We ran SOGGA11 on a neutral Mo-on-Nb antisite in NbMo5PtAg (space group Pmm2) (32 atoms per supercell, pure elements as reference) (remark: doubtful: it includes the strain energy of another functional's geometry) and found that its E_form is 0.39 eV.
When a neutral Ir-site vacancy in Ir2ZnAl (space group P4/mmm) (32 atoms per supercell, pure elements as reference) is calculated with TM (remark: doubtful: it includes the strain energy of another functional's geometry), the E_form is 2.10 eV.
We ran HSE06 on a neutral F-site vacancy (next to 2 Cd) in CsK2CdF5 (space group Immm) (36 atoms per supercell, pure elements as reference) (remark: doubtful: it includes the strain energy of another functional's geometry) and found that its E_form is 5.32 eV.
When a neutral Au-on-Pd antisite in Pd2Au3In3 (space group P31m) (24 atoms per supercell, pure elements as reference) is calculated with r2SCAN+SOC, the E_form is 0.95 eV.
When a neutral Cs vacancy in CsHg2InTe4 (space group I222) (32-atom cell, from the pure elements) is calculated with HSE06 (remark: doubtful: it includes the strain energy of another functional's geometry), the E_form is 4.10 eV.
We ran PET-OMat-S (machine-learned potential) on a neutral Pt-site vacancy in PtCu6 (space group R-3m) (Cu-rich limit, 28-atom supercell) and found that its E_form is 1.01 eV.
When a neutral B-site vacancy in Ta2NbB6 (space group P-31m) (27 atoms per supercell, pure elements as reference) is calculated with rMS-RPBEl, the E_form is -0.03 eV.
When a neutral Si self-interstitial in magnesium silicide (space group P-62m) (Mg-rich limit, 54-atom supercell) is calculated with r2SCAN, the E_form is -0.40 eV.